Computed values

AgCd2GaS4 [Pmn21] was studied in r2SCAN with spin-orbit coupling, where its relative weight of the Rashba component in the r2SCAN conduction-band-edge spin texture equals 0.00 % and its ΔE_valley (VBM, r2SCAN) equals 0.000 meV.

Within r2SCAN with spin-orbit coupling, AgIn3As2S2 [P-4m2] is found to have a relative weight of the Rashba component in the r2SCAN conduction-band-edge spin texture of 0.00 %, a fraction of the CBM spin texture along a single axis (r2SCAN) of 50 %, an overall single-axis fraction of the CBM spin texture (r2SCAN) of 50 % and a ΔE_valley (VBM, r2SCAN) of 0.000 meV.